[r²SCAN] GaAs (F-43m), Si on As's site at the Ga core of the Frank partial of vacancy type, Burgers vector 1/3⟨111⟩, line along ⟨110⟩, fault plane (111), lowest core structure found, one defect per 16.0 Å of line: distance from Si to its nearest atom (at the core, charge -1) = 2.43 Å, Löwdin charge of Si (at the core, charge -1) = -0.06 e, distance of its best site from the core's centre (charge -1) = 5.4 Å, excess Voronoi volume of its best site in the clean core (charge -1) = 14.7 %
[r2SCAN+rVV10] bare β-Si3N4(0001), surface N atom (bonded to 2 Si, and to Ta of the adsorbate; 0.1 Å below the adsorbate-free surface's top heavy atom) beside reacted Ta(NMe2)5 (split into C8H23N4Ta (on N and Si), H (on N) and C2H6N (on Si)), coverage 0.67 per nm² (remark: the surface is metastable, as it has a lower form; other products may be lower): shortest bond length N-Si = 1.68 Å, longest bond length N-Si = 1.78 Å, bond length N-Ta (to the adsorbate) = 2.55 Å
[GGA-PBEsol] α-cristobalite SiO2(101) surface with 4.9 single silanol groups per nm², band of the bend of OH bonded to Si (mixed with the Si-O stretch of OH bonded to Si; motion of the slab's own bonds; the lower in wavenumber of 2 such; one mode per cell) at the reacting site before the step In-O-H* + HfCl4 → In-O-HfCl3* + HCl (earlier: InMe3 binds at O-H and loses Me as CH4, then H2O replaces the grafted group's Me with OH, releasing CH4 (twice)), 1.6 nm² surface cell (remark: not checked against measurements; rough, from few k-points): infrared intensity (per cell, summed over both in-plane directions) = 18 km/mol
[RPBE//rev-vdW-DF2] the reaction Rh(CH2CHCH2)(CO)2* → Rh(CH2CHCH2)(CO)* + CO* on Si-terminated MnP-type RhSi(011) (axes b < a < c) precovered with 12.6 Si per nm², 1.58 nm² cell (remark: an adsorbed state may be short-lived; the barrier may be too high, as the path starts above the reactants' lowest state; the search may have missed a lower arrangement of the layer): activation barrier from the adsorbed reactant = 1.19 eV
[HSE] hexagonal La2O3 (P-3m1), O-Hf pair (O(i)–Hf(La)), charge +2, spin 1/2, about C1 symmetry, nucleus: O with 1 Hf at 2.05 Å and 3 La at 2.43 to 3.03 Å, 2.43 Å from the atom with the most spin: net p spin on the atom (in its PAW sphere) = 0.222 electrons
[RPBE//r2SCAN+rVV10] Cl-covered Pd(100) at a coverage of 13.2 Cl atoms/nm², starting from the clean surface, removal of one surface atom as PdCl2(g), 1.21 nm² supercell (remark: not checked against measurements; a rebuilt layer, which a real surface needn't reach; an upper bound; its electronic state is in doubt; r2SCAN+rVV10's magnetism here may be an artefact): removal energy (at the easiest site found, with any ligands taken from the surface) = 1.52 eV
[rev-vdW-DF2] bare Cu(110), band of the antisymmetric Si-C stretch of CH3 bonded to Si (mixed with the rock of CH3 bonded to Si; one mode per cell) at the reacting site after the step SiMe3(NMe2) → SiMe3* + NMe2*, 1.1 nm² cell (remark: not checked against measurements; the product may have lower forms): infrared intensity (per cell, field normal to the surface) = 0.6 km/mol
[HSE] tetragonal BaTiO3 (P4mm), Ca replacing Ba (CaBa) (remark: the perfect host is probably unstable at 0 K): distance from the Ca atom to its nearest neighbour, O (charge +2) = 2.39 Å, displacement of the Ca atom from the lattice site (charge +2) = 0.42 Å, distance from the Ca atom to its nearest neighbour, O (charge 0) = 2.43 Å, displacement of the Ca atom from the lattice site (charge 0) = 0.41 Å
[DD-PBE0 on HSE06 geometries] baddeleyite-type HfO2, Ba replacing Hf (BaHf), charge -1, spin 1/2, about C1 symmetry, nucleus: Ba with 8 O at 2.38 to 3.27 Å, part of the defect, 4.43 Å from the atom with the most spin (remark: this charge is never the stable one; the isotropic part lacks core polarization): isotropic ¹³⁷Ba hyperfine coupling a = 88.0 MHz, axial ¹³⁷Ba hyperfine coupling b (A∥ = a + 2b) = 28.3 MHz
[r2SCAN+rVV10] BPSG with an atomic ratio B:P:Si = 3:2:14 (modeled as Si28B6P4O75), reaction B-O + HBr → B-Br + H-O of one molecule with one B-O bond, single reactive B–O bond (1.38 Å, chosen for low TS energy), attacked B coordinated to 3 O, leaving O coordinated to 1 B and 1 Si, making 127° with the bond, molecule sitting beside it before reacting (remark: the glass is a bond-switching model): distance from the attacked B to the leaving O = 1.38 Å, distance from the attacked B to the molecule's Br = 4.58 Å, distance from the molecule's Br to the transferred H = 1.49 Å, distance from the leaving O to the transferred H = 5.48 Å
[rev-vdW-DF2//r2SCAN+rVV10] initially bare amorphous Al2O3 surface at an adsorbed HCl coverage of 5.4 nm⁻², removal of one surface atom as AlCl3(g), 1.11 nm² supercell (remark: not checked against measurements; a rebuilt layer, which a real surface needn't reach; an upper bound; one patch of a glass that a learned potential made): removal energy (at the easiest site found, with any ligands taken from the surface) = 3.62 eV
[optB88-vdW//rev-vdW-DF2] reaction Hf(NH2)CpCl3* → Hf(HCl)Cp(NH)Cl2* on Hf/N-terminated HfN(100) (remark: the same calculation in rev-vdW-DF2 missed its lab check; the path's real top is probably higher; probably too high; only an estimate, as no saddle converged): activation barrier from the adsorbed reactant = 2.57 eV
[HSE] interstitial H near the interface of SiO2 on GaN(1-100), 3.3 Å into the amorphous SiO2 from interface 1, bonded to 1 O at charge +1, bonded to 1 Si at charge -1 (remark: one site in one model; its depth differs with its charge; this method missed its lab check): transition level above valence band of GaN (+1/-1) = 3.16 eV, transition level below conduction band of GaN (+1/-1) = 0.05 eV, transition level above valence band of amorphous SiO2 (+1/-1) = 4.16 eV, transition level below conduction band of amorphous SiO2 (+1/-1) = 3.31 eV
[r2SCAN on HSE06 geometries] h-BN (P6_3/mmc), vacancy-N pair (VB–NB), at the measured lattice, charge -2, spin 1/2, about C1 symmetry, nucleus: N with 1 N at 1.42 Å and 2 B at 1.44 to 1.47 Å, 1.42 Å from the atom with the most spin (remark: in a test radical the isotropic part was over 25% off the all-electron value): isotropic ¹⁴N hyperfine coupling a = -0.42 MHz, axial ¹⁴N hyperfine coupling b (A∥ = a + 2b) = 2.24 MHz
[RPBE on r2SCAN+rVV10 geometries] a shorted capacitor of polar (Pca21) ZrO2 (001) between Ti-ended TiN(111) electrodes, 8 cation planes thick, rock-salt TiN strained to fit the film, abrupt single-domain model, polarization counted from cubic fluorite, with 1/2 H added for each outermost cation at its top interface (remark: not checked against measurements; a band edge is near the Fermi level in r2SCAN+rVV10, so carriers may spill into the film; electrons in the film probably pin an interface's barrier; such voltages were far off in lab checks, mostly with the wrong sign): built-in voltage (top electron barrier minus bottom, at zero displacement field) = 0.09 V
[r2SCAN+rVV10] SnSSe/HfSe2 van der Waals bilayer sliding from AbC AbC to AbC BcA stacking, upper SnSSe layer with S facing HfSe2, Se facing vacuum and Sn in between, stacking order: bottom → top, anions: uppercase, in-plane lattices: strained to match (remark: not checked against measurements): interlayer binding energy (in AbC AbC stacking) = 16.75 meV/Å², sliding barrier (out of AbC AbC stacking) = 24.41 meV per unit cell, sliding barrier per area (out of AbC AbC stacking) = 2.013 meV/Å², sliding barrier (out of AbC BcA stacking) = 8.80 meV per unit cell, peak interlayer shear stress (out of AbC AbC stacking) = 417 MPa